Simulation summary

Q: What does TASK give for C interstitial near the interface of SiO₂ on the (0001) and (000-1) faces of 4H-SiC, model 3 (5.0 Å into the amorphous SiO2 from interface 2, the C face, (000-1), of 4H-SiC against SiO2, bonded to 1 O + 1 Si at charge +2, bonded to 1 O + 2 Si at charge -2) (remark: one site in one model; one charge is only metastable; includes a wider rearrangement of the stack; not converged with the cell's size; the same calculation in HSE06 missed its lab check)?
A: The +2/0 trap level above the valence band edge of 4H-SiC is -0.03 eV.